Calculated properties

- ordered ScGa0.5Al0.5O3 (R3): DFT-PBE reciprocal of the direction-averaged inverse hole effective mass 1.171 mₑ